Simulation summary

According to r2SCAN's bands and phonons, by Fröhlich's formula, 1T-ZrS2 (P-3m1) has a Fröhlich parameter max(α_e, α_h) with r²SCAN phonons of 1.7. According to r2SCAN's bands and phonons, by Fröhlich's formula, AsInSeZn (R3m, #160) has a Fröhlich parameter max(α_e, α_h) with r²SCAN phonons of 0.4. At the r2SCAN's bands and phonons, by Fröhlich's formula level, Li2ZnSnS4 (Pc) shows a Fröhlich parameter max(α_e, α_h) with r²SCAN phonons of 1.5.